DFT results

At the RPBE level, P diffusion along the Σ11 (113)[1-10] symmetric tilt grain boundary in fcc Cu (remark: the same calculation in r2SCAN missed its lab check) shows a relative stability of substitutional P (energy above the lowest-energy P state there) of 0.00 eV, a relative energy of the substitutional P–vacancy pair on Cu sites, referenced to the most stable P state there of 0.66 eV and a relative stability of the P interstitial/interstitialcy (energy above the lowest-energy P state there) of 0.47 eV. According to r²SCAN, P transport along the (10-13)/[1-210] symmetric tilt grain boundary in hexagonal close-packed Ru (remark: this method missed its lab check) has a relative stability of substitutional P (energy above the lowest-energy P state there) of 0.00 eV, a relative energy of the substitutional P–vacancy pair on Ru sites, referenced to the most stable P state there of 1.38 eV and a relative stability of the P interstitial/interstitialcy (energy above the lowest-energy P state there) of 0.26 eV.